{"formula": "O vacancy–NH complex near the amorphous SiO2/amorphous InGaZnO4 interface (model 2)", "case": "2.3 Å deep in a-InGaZnO4, measured from interface 1", "xc": "r2SCAN", "remark": "one site in one model; the passivant doesn't stay bonded at the defect; the defect moves or rebonds away from this site; this method missed its lab check", "oxygen-hydrogen bond length, charge state +5 [Å]": 0.982, "harmonic O-H stretch wavenumber, charge state +5 [1/cm]": 3433, "anharmonic O-H stretch wavenumber, charge state +5 [1/cm]": 3183, "harmonic O-D bond-stretching wavenumber, charge state q = +5 [1/cm]": 2499, "anharmonic stretch wavenumber of the O-D bond, charge +5 [1/cm]": 2367}